{"formula": "MnSn2", "sg": "Fddd", "xc": "r2SCAN", "remark": "not the ground state", "net moment [μB/atom]": 1.14}
{"formula": "WMoS4", "sg": "R3m, No. 160", "case": "under biaxial strain of +2.25% in the (0001) plane, other dimensions fixed", "xc": "PET-OMat-S+D3(BJ) (machine-learned potential)", "energy relative to the unstrained cell [meV/atom]": 14.44, "mean in-plane stress, positive in tension [GPa]": 5.716}
{"formula": "rhombohedral graphite (C)", "sg": "R-3m", "case": "+0.75% biaxial strain in the (0001) plane", "measured": "unstrained C (graphite, rhombohedral (β), R-3m): a = 2.46, c = 10.1 Å; unstrained C (hexagonal diamond, P63/mmc): density 3.51 g/cm³ (theoretical density)", "xc": "rev-vdW-DF2", "lattice constant a [Å]": 2.484, "lattice constant c [Å]": 9.989, "density [g/cm³]": 2.242, "mean distance to the nearest neighbour [Å]": 1.434, "shortest distance from C to its first shell of neighbours [Å]": 1.434, "longest distance from C to its first shell of neighbours [Å]": 1.434}
{"formula": "Fe2Co3Ni3", "sg": "P-4m2, No. 115", "case": "under biaxial strain of -2.4% in the (001) plane, other dimensions fixed", "xc": "MACE-MPA-0 (machine-learned potential)", "energy relative to the unstrained cell [meV/atom]": 16.46, "mean in-plane stress, positive in tension [GPa]": -10.69}
{"formula": "PtNi3", "sg": "Pmmm", "case": "+2.4% uniaxial strain along [010]", "measured": "unstrained Ni0.75Pt0.25 (alloy): saturation moment per atom 0.44 μB", "xc": "MS2", "remark": "doubtful: the cells may be in different spin or electronic states, so their differences needn't come from the stated change", "net moment [μB/atom]": 0.67}
{"formula": "MnCoTi2O6", "sg": "R3, No. 146", "xc": "RPBE", "remark": "not the ground state", "net moment [μB/atom]": 0.40}
{"formula": "MoSSe", "sg": "P-3m1", "case": "+4.5% uniaxial strain along [0001]", "xc": "GFN1-xTB (tight binding)", "remark": "doubtful: it relaxed to a cell whose proportions differ from the given one's by over 8%", "energy relative to the unstrained cell [meV/atom]": 6.492, "uniaxial stress, positive in tension [GPa]": 2.084}
{"formula": "MnAu2", "sg": "I4/mmm, No. 139", "case": "(001) biaxial strain, ε = +2.4%", "measured": "unstrained MnAu2 (I4/mmm): a = 3.363 Å (293 K, X-ray diffraction); unstrained MnAu2 (body-centred tetragonal, I4/mmm): density 15.33 g/cm³ (powder, Debye-Scherrer X-ray diffraction)", "xc": "PBEsol", "lattice constant a [Å]": 3.419, "lattice constant c [Å]": 8.424, "density [g/cm³]": 15.14, "mean distance to the nearest neighbour [Å]": 2.755, "shortest distance from Au to its first shell of neighbours [Å]": 2.743, "longest distance from Au to its first shell of neighbours [Å]": 2.840}